Simulation summary

Formula; Space group; Theory; Calculated band gap [eV]
Cu2MnSiSe4; Fmm2; r2SCAN; 1.0